Simulation summary

1. rock-salt MgSe in Fm-3m: HSE06 theoretical band gap 2.65 eV [experimental value: MgSe (zinc blende, F-43m): band gap 4.05 eV (300 K)]